At the r2SCAN level, SnSiO4 (F-43m) shows a cell volume per atom of 22.3 Å³/atom.

At the vdW-DF2 level, PdNi5 (P-3m1) shows a net magnetic moment μ of 0.58 Bohr magnetons per atom.

At the PBEsol level, the (0 1 0) face of La5Sn2Ge (Pbam) (19.0 Å film) shows a DOS within ~0.2 eV of EF of 1.079 states/eV per atom.

At the optB88-vdW level, ScAg8 (I4/mmm) shows a calculated E_gap of 0.00 eV.